Simulation summary

C10H10Na2O8S2 [P2_1/c], Cl_{O} center, 4e site (0.09, 0.08, 0.8), in equilibrium with the decomposition products of the host by r2SCAN+rVV10 with HSE06 band edges (remark: further charges may be stable) → formation energy (EF = Eg/2) 2.13 eV
In4Se3S2(31-2) [C2/m], top layer S, then In4Se3 by r2SCAN+rVV10 → scalar surface stress ½ Tr f (positive if tensile) 0.3 N/m
CoSbS3 [Pnma], Te_{Sb} center, growth conditions most conducive to defect formation by r2SCAN with HSE06 band edges (remark: further charges may be stable) → formation energy E_f of the defect with charge +1 for a Fermi level at the top of the valence band 0.24 eV, formation energy E_f of the defect with charge 0 for a Fermi level at the top of the valence band 0.97 eV, formation energy E_f of the defect with charge -1 for a Fermi level at the top of the valence band 1.65 eV
Cs3In2Br9 [P63/mmc], (10-10) surface, ending in half a plane of Cs over Br, from the bulk band edges by r2SCAN+rVV10 → electron affinity χ 3.6 eV